Computed values

Within LC-ωPBE-D3(BJ)/SMD//B3LYP-D4, the aqueous cleavage of the Si-O bond of Si(OSiH3)F2-OSiH3 (a cluster model of SiO2) by H2SO4 (3 further explicit waters, etchant at 1 mol/L, its parts already together, associative path) (remark: this method missed its lab check; in ωB97M-V/SMD it lies below a neighboring minimum, so is no barrier from that side) is found to have a relative free energy of the second transition structure (H transfer) at 25 °C, with the sum of the isolated reactants set to zero of 66.2 kJ mol⁻¹ and a ΔG(isolated reactants → TS3) at 25 °C with Si-O bond breaking and H transfer in TS3 of 67.9 kJ mol⁻¹.
Within HSE06 on r2SCAN geometries, an O atom (bonded to 3 In and 1 Zn; 2.72 Å from the defect) at an O vacancy (charge +2; the missing O was bonded to 3 In and 1 Ga; nearest metals In at 2.2 Å, Ga at 2.2 Å, In at 2.4 Å, In at 2.7 Å and Zn at 3.0 Å) in amorphous oxide with a metal composition of In:Ga:Zn = 4:1:1 (remark: such values missed their lab check; a learned potential made the glass; includes a lasting rearrangement of the glass) is found to have a NQCC C_Q for ¹⁷O of 3.06 MHz.
The band of the bend of SiH bonded to three Si (4 modes per cell) at the reacting site before the step Si-H* + SiMe3Cl → Si-SiMe3* + HCl on Si(100)-(2×1):H with one H bonded to each Si of every dimer (cell area 1.2 nm²) was studied in rev-vdW-DF2 (remark: not checked against measurements), where its infrared intensity I⊥ (per cell, field perpendicular to the surface plane) equals 0.4 km/mol.
aqueous Ge-O scission with HCl as the etching species (GeCl₃-OGeH₃ cluster for GeO₂) (1 M pre-complexed etchant, +3 explicit H2O, associative route) was studied in ωB97M-V/SMD//B3LYP-D4 (remark: this method missed its lab check), where its gas-phase electronic contribution to the activation free energy at 25 °C equals -88.3 kJ mol⁻¹, its ΔΔG‡_solv (continuum model, 25 °C) equals 83.8 kJ mol⁻¹, its ZPE contribution to ΔG‡ at 25 °C equals 5.3 kJ mol⁻¹, its thermal enthalpy term ΔH‡_therm of the Gibbs energy of activation at 25 °C equals 4.9 kJ mol⁻¹ and its −TΔS contribution to ΔG‡ at 25 °C equals 46.3 kJ mol⁻¹.
the gas-phase silylation CoCp2 + SiH4 → Co(SiH3)Cp + CpH was studied in transition-state theory with Eckart tunneling on PW6B95-D3(BJ)//ωB97X-D3(BJ) (remark: not checked against measurements; part of the path wasn't followed, so the barrier may be higher; needs a change of spin, so may be far slower), where its log_10(k∞/cm³ molecule⁻¹ s⁻¹) at 100 °C on the doublet surface equals -31.8, its log_10(k∞/cm³ molecule⁻¹ s⁻¹) at 200 °C on the doublet surface equals -27.8, its log_10(k∞/cm³ molecule⁻¹ s⁻¹) at 300 °C on the doublet surface equals -25.2 and its log_10(k∞/cm³ molecule⁻¹ s⁻¹) at 400 °C on the doublet surface equals -23.3.
Within CCSD(T)//ωB97X-D3(BJ), the ionizing electron–GaH₂(PH₃) collision in the gas phase that yields the GaH₂ cation, a neutral PH₃ fragment and 2 free electrons (remark: not checked against measurements) is found to have a 0 K thermochemical threshold energy of 7.45 eV.
the gas-phase reaction GaMe2(OH) → GaMe2 + OH was studied in ωB97M(2)//PBE0-D3(BJ) (remark: not checked against measurements), where its bond dissociation enthalpy, ΔH_298 equals 462.2 kJ mol⁻¹.
HfO₂:Si (Pca2₁, Si on 3.12% of cation sites) (zero stress, one Hf₃₁SiO₆₄ special quasirandom structure (SQS)) was studied in r2SCAN+rVV10, where its average Bader charge of Si equals 3.29 e, its average Bader charge of Hf equals 2.73 e and its average Bader charge of O equals -1.37 e.
CH₃NHC/Rh(111) was studied in rev-vdW-DF2, where its shortest C–Rh bond length between adsorbate and surface equals 1.97 Å, its d_max(C-N) within the adsorbate equals 1.46 Å, its N–H bond distance in the adsorbate equals 1.02 Å and its C–H bond distance in the adsorbate equals 1.10 Å.
Within hybrid DFT (HSE06), Nb-for-Al substitution in the Mo(110)/a-Al₂O₃/Mo(110) stack (excess O: 6.2 nm⁻²) (2.1 Å from the outermost electrode plane at interface 1, site bonded to 5 O, 8.9×10¹³ cm⁻²) (remark: one site in one model; a hybrid's energy for a metal is a doubtful reference; not checked against measurements) is found to have a formation energy at the electrode's Fermi level (against bcc Nb and fcc Al) of 1.41 eV.
The etch step (*O)3Si(CH3) + HF(g) → (*O)3SiF + CH4(g) (HF replacing CH3) on α-cristobalite SiO2(101) with 4.9 Si-CH3 per nm² (1.63 nm² surface cell) was studied in transition-state theory on RPBE//r2SCAN+rVV10 (remark: r2SCAN+rVV10 missed its lab check on barriers), where its log10 of the rate in s⁻¹ at which a free site reacts over the barrier with the gas at 1 Torr, 25 °C equals -28.8, its log10 of the rate in s⁻¹ at which a free site reacts over the barrier with the gas at 1 Torr, 250 °C equals -15.4, its log10 of the rate in s⁻¹ at which a free site reacts over the barrier with the gas at 1 Torr, 600 °C equals -8.2 and its log10 k (k in s⁻¹) at 25 °C, starting from the adsorbed state equals -22.0.
Within DFT (r2SCAN), a Zn atom (bonded to 4 O; 2.32 Å from the defect) at interstitial H (charge -1; as a hydroxyl; nearest metals Zn at 2.3 Å, Zn at 2.6 Å, Zn at 2.6 Å, In at 2.7 Å and Zn at 2.9 Å) in amorphous InGaZnO₄ quenched at 3 K/ps (remark: not checked against measurements; a learned potential made the glass; metals trap two of the electrons, and in HSE06 such forms are almost never as stable as charge +1; includes a lasting rearrangement of the glass; without the cell's charged background, about 0.2 eV higher per unit of positive charge; with the core hole its sign may differ) is found to have an initial-state contribution to the Zn 1s binding energy shift from the average over Zn atoms in the defect-free film of 0.09 eV and a change in the atom's initial-state Zn 1s binding energy on introducing the defect of 0.04 eV.
Within r2SCAN+rVV10, a surface Cu atom (bonded to 9 Cu, and to Hf of the adsorbate; 0.3 Å below the adsorbate-free surface's top heavy atom) beside intact adsorbed HfBr4 on clean Cu(111) (θ = 1.14 nm⁻²) is found to have a minimum Cu–Cu bond length of 2.36 Å, an upper end of the Cu–Cu bond-length range of 2.54 Å and a Cu–Hf bond length to the adsorbate of 2.42 Å.
Within PW6B95-D3(BJ)//ωB97X-D3(BJ), the gas-phase reaction MoCl5 + cyclo[CH2SiH2CH2SiH2] → Mo(CH2SiH2CH2SiH2Cl)Cl4 (second reactant: a molecular model of a carbosilane ring of two Si; surface modeled: a low-k organosilicate) (remark: not checked against measurements) is found to have a reaction enthalpy ΔHr (298 K) of -122.1 kJ mol⁻¹.
the ionizing electron–SnF(OH)₃ collision in the gas phase that yields the SnF(OH)₂ cation, a neutral OH fragment and 2 free electrons was studied in CCSD(T)//ωB97X-D3(BJ) (remark: not checked against measurements), where its 0 K thermochemical threshold energy equals 12.49 eV.
Sn on Sb's site at the intrinsic stacking fault on (111) in cubic InSb (space group F-43m, #216) (in the q = -1 charge state) was studied in HSE06 on r2SCAN geometries (VASP) (remark: not checked against measurements; uncertain by about 0.005 eV from the potential step across the fault), where its dopant segregation energy at the site closest to the fault plane, taken from the side of the polar fault with the lower dopant energy, negative values meaning segregation is favored equals 0.016 eV and its dopant segregation energy at the most favorable site near the fault, taken from the side of the polar fault with the lower dopant energy, negative values meaning segregation is favored equals 0.001 eV.
Within HSE06-D3(BJ)//r2SCAN+rVV10, the reaction O-H* + Ti(OiPr)4 → O-Ti(OiPr)3* + iPrOH (first ligand exchange) on hydroxylated monoclinic ZrO2(001), with 7.5 bridging OH per nm² (1.07 nm² cell) (remark: not checked against measurements) is found to have a pre-reaction adsorption energy, negative when bound of -2.57 eV, a reaction energy ΔE, separated reactants → separated products of -1.25 eV, a reaction energy at the most stable site found, from separated reactants to separated products of -2.49 eV, an energy of reaction from isolated reactants to adsorbed products, before any product desorbs of -2.36 eV and a desorption energy of the gas-phase product of 1.12 eV.
Within harmonic transition-state theory on rev-vdW-DF2, decomposition of adsorbed Mo(C₆H₆)(CO)₃ to adsorbed Mo(C₆H₆)(CO)₂ and adsorbed CO on Mo(110) with 11.4 preadsorbed O atoms per nm² (surface cell area 1.75 nm²) (remark: this method missed its lab check on clean surfaces' barriers; the layer has a lower arrangement that the search missed; the layer rearranges into a higher form than its reference, and a lower one may exist) is found to have a log₁₀ of the reaction probability per gas-surface collision at 300 °C, without blocking by the layer of 0.0.
electron-impact ion-pair formation from gas-phase FSO₃H giving SO₂(OH)⁺ and F⁻ (parent molecule: fluorosulfonic acid) was studied in r2SCAN-D4//ωB97X-D3(BJ) (remark: not checked against measurements), where its 0 K thermochemical threshold energy equals 10.73 eV.
Within r2SCAN+rVV10, polar orthorhombic (Pca21) HfO2 ((111) film at +2% biaxial strain, single domain, axis 1 the long one and 3 along the polarization as counted from fluorite) (remark: not checked against measurements) is found to have a stiffness tensor element c11 of 330 GPa, a stiffness tensor element c22 of 400 GPa, a stiffness tensor element c33 of 395 GPa, a stiffness tensor element c23 of 119 GPa, a stiffness tensor element c13 of 86 GPa and a stiffness tensor element c12 of 117 GPa.
the gas-phase reaction GeF4 + NH3 → GeF3(NH2) + HF was studied in ωB97M-V//PBE0-D3(BJ) (remark: not checked against measurements; the barrier from the reactants' complex may be much higher), where its single-step enthalpy of the transition state relative to separated reactants at 298 K equals 35.9 kJ mol⁻¹, its single-step activation free energy from separated reactants at 298 K and 1 bar equals 77 kJ mol⁻¹, its single-step activation free energy from separated reactants at 500 K and 1 bar equals 106 kJ mol⁻¹ and its single-step activation free energy from separated reactants at 700 K and 1 bar equals 134 kJ mol⁻¹.
GaN (space group P63mc) doped with 2.7×10²¹ cm⁻³ Be (6.25% of the Ga sublattice) (periodic neutral impurities, r2SCAN lattice of the undoped host, spin-orbit coupling neglected) was studied in LAK on r2SCAN geometries (remark: the same calculation in HSE06 missed its lab check), where its computed shift in bandgap energy from the undoped to the doped crystal (host-like band edges) equals 0.022 eV.
The band of the Si-Si stretch of SiH3 bonded to Si (mixed with the motion of the slab's own bonds; 2 modes per cell) at the reacting site after the step Si2H6(g) → SiH3* + SiH3* (at the two atoms of one dimer (bare Si and bare Si)) on otherwise H-covered Si0.25Ge0.75(001)-2×1 (2.5 nm² cell) was studied in r2SCAN+rVV10 (remark: not checked against measurements; this method's intensities are noisy on Si and Ge, and weak ones by twofold or more; the product may have lower forms), where its infrared intensity I⊥ (per cell, field perpendicular to the surface plane) equals 0.0 km/mol.
the gas-phase dissociation ReO3(OMe) → ReO2(OMe) + O was studied in CCSD(T)//ωB97X-D3(BJ) (remark: not checked against measurements; some of this molecule's thresholds have a large triples correction), where its D_0 equals 5.83 eV.
Within DFT (PBEsol), Pca2₁ Hf₀.₅Zr₀.₅O₂ with 6.25% Sm on cation sites, compensated by vacancies on 1.56% of O sites (0 GPa, one Hf₁₅Zr₁₅Sm₂O₆₃ quasirandom supercell, spatially uniform +P to −P switching, tetragonal pathway) (remark: the same calculation in r2SCAN+rVV10 missed its lab check; the tetragonal structure is distorted; real films switch at far lower fields) is found to have an intrinsic coercive field from max. dE/dP along the path, forward switching of 10.7 MV/cm and an intrinsic switching field from the maximum slope of the energy path, backward of 7.4 MV/cm.
Interstitial Li in 3C-SiC (space group F-43m) (charge +1, no free-carrier scattering, 1e20 defects/cm³) was studied in HSE06 (partly with r2SCAN force constants) + T-matrix and Boltzmann transport (remark: the same calculation in r2SCAN missed its lab check on dopants that give free carriers; the defect's scattering is probably a little low; may not be converged in the phonon mesh), where its κL (300 K, boundary MFP 20 nm) equals 34.9 W/(m K), its κL (300 K, boundary MFP 100 nm) equals 94.8 W/(m K) and its κL (300 K, boundary MFP 1000 nm) equals 218 W/(m K).
Within ωB97M-V//ωB97X-D3(BJ), Ni(CO)₃⁻ formation from gaseous Ni(CO)₃(OH₂) by electron-induced dipolar dissociation with loss of H₂O⁺ (remark: not checked against measurements) is found to have a 0 K thermochemical threshold energy of 11.76 eV.
Within rev-vdW-DF2, an adatom of H on free-standing monolayer WSe2 (2H) under 4% biaxial tension (remark: depends on the cell's size; the same atoms are lower as another defect; such values missed their lab check) is found to have a (+1/0) CTL above the VBM of 0.60 eV, a (+1/0) CTL below the CBM of 0.49 eV, an absolute (+1/0) transition level (vacuum level = 0) of -4.82 eV, a (0/-1) CTL above the VBM of 1.26 eV, a (0/-1) CTL below the CBM of -0.17 eV and an absolute (0/-1) transition level (vacuum level = 0) of -4.16 eV.
gaseous TiCl(OEt) (name: chloro(ethoxo)titanium) was studied in binary-encounter-Bethe (BEB) theory on Hartree-Fock orbitals with an ωB97M-V threshold (remark: not checked against measurements; Hartree-Fock's electronic state may differ from DFT's), where its total electron-impact ionization cross section at 50 eV equals 12.6 Å², its total electron-impact ionization cross section at 70 eV equals 13.4 Å², its total electron-impact ionization cross section at 100 eV equals 13.2 Å², its total electron-impact ionization cross section at 200 eV equals 10.7 Å², its total electron-impact ionization cross section at 500 eV equals 6.38 Å² and its total electron-impact ionization cross section at 1000 eV equals 3.90 Å².
Within ωB97M-V//ωB97X-D3(BJ), gaseous Ni(acac)⁺ (cation of: (acetylacetonato)nickel) is found to have a spin degeneracy of the electronic ground state of 3.
the reaction Ir(EtCp)(cod)(g) + 2 chd(g) → Ir(s) + cyclo[C(CHCH3)CHCHCHCH](g) + 10/3 C6H6(g) + 9/2 H2(g) (chd: 1,3-cyclohexadiene, cod: 1,5-cyclooctadiene) was studied in r2SCAN+rVV10//rev-vdW-DF2 (remark: this method missed its lab check, putting depositions too far uphill), where its ZPE-uncorrected reaction energy (electronic energies only) equals 1.50 eV, its reaction free energy at 200 °C with each gas at 1 bar equals -3.33 eV, its reaction free energy at 300 °C with each gas at 1 bar equals -4.12 eV and its reaction free energy at 400 °C with each gas at 1 bar equals -4.93 eV.
(2,4-dimethylpentadienyl)(ethylcyclopentadienyl)ruthenium adsorbed on amorphous Ta₂O₅ with 4.7 OH/nm² (1.27 nm² supercell) was studied in transition-state theory on r2SCAN+rVV10 (remark: not checked against measurements; one patch of a glass that a learned potential made; the slab has a lower form), where its Arrhenius activation energy for molecular desorption (250 °C) equals 1.35 eV, its log10 of the frequency factor for molecular desorption in s⁻¹ at 250 °C equals 18.8, its lg(k_des/s⁻¹), molecular desorption, T = 150 °C equals 2.7, its lg(k_des/s⁻¹), molecular desorption, T = 250 °C equals 5.8, its lg(k_des/s⁻¹), molecular desorption, T = 350 °C equals 7.8 and its lg(k_des/s⁻¹), molecular desorption, T = 450 °C equals 9.3.